r2SCAN meta-GGA gives Mg₃(AsO₄)₂ (I-4, #82) a m_e* in the ab plane of 0.42 mₑ and an electron mass parallel to the c-axis of 0.48 mₑ.